First-principles data

With PBEsol, we obtain for Al₃Ga₂InP₆ (R3) (in the unit cell of InGa₂Al₃As₆) an elastic stiffness constant C33 of 118.4 GPa, an elastic stiffness constant C44 of 35.14 GPa, a ν_VRH of 0.166, an isotropic aggregate VP of 5.798 km/s, a vt (polycrystal) of 3.670 km/s and a θD^el of 418.9 K. With r²SCAN, we obtain for NbTiW4CN5 (Pm) an average volume per atom of 10.2 Å3/atom. When SnSe (Pnma) is measured, the smallest direct gap is 1.3 eV. Calculations on alpha-tin selenide (Pnma) with GLLB-SC yield a computed min. direct gap of 1.450 eV. With HSE06, we obtain for Cd₅Zn₂Hf₄ (P2/m) a formation energy from the elements of -0.01 eV per atom. Calculations on Al₈Cu₃Co (C222) with LAK yield a computed energy gap of 0.00 eV. With PBEsol+SOC, we obtain for RuAgF6 (R-3) a largest atomic spin magnetic moment of 2.013 μ_B and a maximum absolute site-resolved orbital moment m_orb of 0.036 μ_B. Calculations on Mo₃Ta₄ (C2/m) with EAM (force field) yield a lowest ω_opt(Γ) (< 0 if imaginary) of 86.07 1/cm. With PBEsol, we obtain for Al₃GaMn (Imma) (non-spin-polarized) an average volume per atom of 15.1 Å3/atom. Calculations on Ba2ZrS2Te2 (I4/mmm) with mBEEF yield a formation energy from the elements of -1.95 eV per atom. With LAK, we obtain for Fe2NiSn (P4/mmm) a density of states within about 0.2 eV of the Fermi energy of 0.584 states/eV per atom, an average band velocity magnitude at EF of 4.527 10⁵ m/s, a spin polarization ratio near the Fermi energy of -44.99 % and a largest atomic spin magnetic moment of 2.952 μ_B. Calculations on C₅H₃BrN₂O₂ (P1) (pressurized to 4 GPa) with HSE06+D3 yield an average volume per atom of 10.1 Å3/atom. Calculations on Be4RuGe (F-43m) with MACE-MPA-0 (machine-learned potential) yield a lowest ω_opt(Γ) (< 0 if imaginary) of 196.2 1/cm. Experiment gives unstrained NbB2 (AlB2 type, P6/mmm) a band gap of 0 eV (a metal, no gap). Calculations on AlB2-type NbB2 (P6/mmm) (+2.4% biaxial strain in the (10-10) plane) with HSE06 yield a computed energy gap of 0.00 eV. With HSE06, we obtain for ZnFeSr₂O₆ (Fm3̄m) (pressurized to 6 GPa) a largest atomic spin magnetic moment of 2.649 μ_B. With optB88-vdW, we obtain for C₂Cl₄N₃Bi (Cmcm) a density of states within about 0.4 eV of the Fermi energy of 0.508 states/eV per atom. With PBEsol, we obtain for NbVBr6 (Fm-3m) a formation energy from the elements of -0.80 eV per atom. Calculations on ZnMgSSe (Pm) (+0.8% biaxial strain parallel to (001)) with PBEsol yield an average volume per atom of 22.7 Å3/atom. Calculations on Au2ZnSiS3Se (Cm) with PET-OMat-S (machine-learned potential) yield a B0 of 16 GPa. With MACE-MPA-0 (machine-learned potential), we obtain for Heusler-type trimanganese silicide (under biaxial strain of +1% in the (001) plane, other dimensions fixed) a strain energy of 2.258 meV atom⁻¹ and an average in-plane stress (tensile positive) of 3.216 GPa. With HSE06, we obtain for CoPdNi2Si4 (Pm) (-3% biaxial strain in the (001) plane) a density of states within about 0.2 eV of the Fermi energy of 0.157 states/eV per atom. Calculations on MoW₄Nb₃ (P4/mmm) with r²SCAN yield a reflectance at 589 nm of 56.95 %, an optical constant n at 193 nm of 1.041 and a k (193 nm) of 3.331. Calculations on CH₄N₂Se (P4/nmm) with LDA (remark: doubtful: it relaxed to a cell whose proportions differ from the given one's by over 8%) yield an average volume per atom of 10.6 Å3/atom. With r²SCAN, we obtain for ZnPd₄Sr₂Ge₃ (P4̄m2) a B0 of 92 GPa. Calculations on MoNb₃Se₂Te₆ (P3m1) (-1% uniaxial strain parallel to [11̄00]) with r2SCAN-L yield a computed energy gap of 0.00 eV. Calculations on Al₃GaInSb₅ (Cm) with r2SCAN+rVV10 yield a harmonic mean of the directional hole effective masses of 0.157 m₀. Calculations on HgK₂Cs₂Sb₂ (R3̄m) with LDA yield a harmonic mean of the directional hole effective masses of 1.001 m₀, a Voigt–Reuss–Hill shear modulus of 4.96 GPa, a VRH Young's modulus of 13.52 GPa, an elastic stiffness constant C11 of 22.99 GPa and an elastic stiffness constant C12 of 10.13 GPa. With PBE+U, we obtain for CrIr₂Sr₃O₉ (Cmcm) a unit-cell edge length a of 5.627 Å, a lattice parameter b of 9.731 Å and a c lattice constant of 14.09 Å. With PBEsol+DMFT, we obtain for CuPt₅Co₄ (P4/mmm) a highest long-lived on-site d-electron moment in the paramagnetic (PM) phase of 1.307 μ_B, a highest instantaneous on-site magnetic moment of the d electrons of 1.814 μ_B and a QP mass enhancement of 2.737. Calculations on Ni₄Pt₃Ge₄ (P3m1) with vdW-DF3-opt2 yield a computed energy gap of 0.00 eV. Calculations on C6H5I2N (P212121) (+2% biaxial strain in the (010) plane) with r2SCAN+D3(BJ) yield a harmonic mean of the directional hole effective masses of 3.620 m₀. With r²SCAN, we obtain for ZnSiO₃ (zinc metasilicate) (Ibam) (+2% uniaxial strain parallel to [001]) a strain energy of 3.224 meV atom⁻¹ and an applied uniaxial stress (σ > 0 for tension) of 3.789 GPa. With SOGGA, we obtain for SnMgS₂ (P4/nmm) a median photon energy hν for optical transitions of 3.216 eV.